Computed values

[r²SCAN+rVV10] ScGe3Te6 [No. 11]: atomic volume = 29 Å^3/atom
[r2SCAN] LaPd4Sn2 [No. 140]: N(E_F) including spin-orbit coupling = 0.48 per eV per atom
[r2SCAN] VRhIrGa [I-4m2]: absorption cross section per unit volume of a small sphere in water from 400 to 700 nm = 7.2 μm²/μm³, absorption cross section per unit volume of a small sphere in water from 700 to 1350 nm = 3.6 μm²/μm³
[r2SCAN] Sc5ZrIr4 [No. 123], 193Ir Mössbauer spectrum: mean isomer shift δ with respect to metallic iridium = 1.23 mm/s
[r²SCAN+U] Ca5Co2Sc2O12 [No. 5]: electron effective mass perpendicular to the bc plane = 5.3 mₑ, electron effective mass m_e* along the b direction = 6.8 mₑ, effective mass of electrons along the crystallographic c axis = 37 mₑ
[r2SCAN] Ba2SmBiO6 [No. 148] (remark: 4f levels left out): energy above the hull (EAH) = 0.0 meV per atom, calculated density = 7.39 g/cc, ΔH_f (incl. SOC) = -2.584 eV per atom
[r²SCAN+rVV10] Sr2Sn2As2P [No. 12] (remark: metallic, and in good metals electrons carry most of the heat): K/μ = 2.22, longitudinal sound velocity = 3.89 km/s, speed of sound (transverse waves) = 2.07 km/s, mean sound velocity v_m = 2.31 km/s, θ_D = 224 K, glass limit of κ_lat = 0.47 W/(m·K)
[r2SCAN] Sc5Co2Bi [No. 140]: magnetization M = 0.0 μB/atom
[r2SCAN] Mg2Ir3Zn6 [No. 12]: ε_2 at 3 eV excluding the intraband (Drude) term = 14, ε_2 at 5 eV excluding the intraband (Drude) term = 9.5
[r2SCAN] Zn2NCl [No. 122]: energy separation between the two highest valence bands = 0.00 eV
[r2SCAN] La3IrPt2Sn3 [No. 189]: Re(ε) at 633 nm = 3.7, imaginary part of the dielectric function at 633 nm = 21
[r2SCAN] In7Sn5Bi [No. 8]: Drude plasma frequency = 4.47 eV, r.m.s. Fermi speed = 7.04 ×10⁵ m/s, electrical resistivity times electron MFP = 18.8 ×10⁻¹⁶ Ω m², minimum unscreened plasma frequency = 3.69 eV, maximum Drude plasma frequency = 5.04 eV, product of bulk resistivity and mean free path (ρ_0λ) along the optimal axis = 15.0 ×10⁻¹⁶ Ω m²
[r2SCAN] YOsGeSi [P21/m]: bulk resistivity times mean free path along the axis where the product is largest = 41.1 ×10⁻¹⁶ Ω m²
[r2SCAN] TaPd8Al2 [No. 12]: average QTAIM charge of Ta = 1.62 e, average QTAIM charge of Pd = -0.68 e, average QTAIM charge of Al = 1.89 e
[r²SCAN+rVV10] Ba4SbAsO [Cmcm]: energy separation between the two highest valence bands = 0.00 eV
[r²SCAN+rVV10] C15H19AgBrN3O [No. 2]: N 2p electron count per atom (filled states) = 3.0, band center ε_2p − E_VBM of occupied N states = -5.89 eV, H 1s electron count per atom (filled states) = 0.7, band center ε_1s − E_VBM of occupied H states = -5.95 eV, Br 4p electron count per atom (filled states) = 5.6, band center ε_4p − E_VBM of occupied Br states = -1.80 eV